We ran rev-vdW-DF2 on O absorbed interstitially below the stepped Ru(101̄5) surface (O coverage 14.8 atoms/nm² (15 per cell), most weakly bound atom at its most stable site 2.15–4.3 Å below the surface, the rest staying adsorbed) and found that its largest displacement of a host atom (in the cell, from all its O atoms together) is 0.48 Å and its strain energy of the host lattice (in the cell, from all its O atoms together) is 3.65 eV.

We ran rev-vdW-DF2 on interstitial F in the subsurface of Si/Ti-terminated Ti₅Si₃(0001) (F coverage 10.4 atoms/nm² (5 per cell), most weakly bound atom at its most stable site 2.15–4.3 Å below the surface, the rest staying adsorbed) and found that its largest displacement of a host atom (in the cell, from all its F atoms together) is 0.48 Å and its strain energy of the host lattice (in the cell, from all its F atoms together) is 1.71 eV.

When the TS for inward diffusion of H at Mo(111) (H overlayer of 15.5 nm⁻² (8/cell), least-bound adatom between its lowest-energy sites at depth ≤ 2.15 Å and at 2.15–4.3 Å, the rest remaining on the surface) is calculated with rev-vdW-DF2 (remark: the saddle leads to a state with another adatom moved), the largest displacement of a host atom (in the cell, from all its H atoms together) is 0.21 Å and the strain energy of the host lattice (in the cell, from all its H atoms together) is 0.72 eV.